Within r2SCAN on HSE06 geometries, a N substitutional on O paired with a N substitutional on O in rutile SnO2 in P4_2/mnm, No. 136 (charge +2, spin 1, about C1 symmetry, nucleus: Sn with 4 O at 1.94 to 2.08 Å and 2 N at 2.12 to 2.41 Å, 2.12 Å from the atom with the most spin) (remark: the isotropic part lacks core polarization) is found to have an isotropic ¹¹⁹Sn hyperfine coupling a of -166 MHz and an axial ¹¹⁹Sn hyperfine coupling b (A∥ = a + 2b) of -24.2 MHz.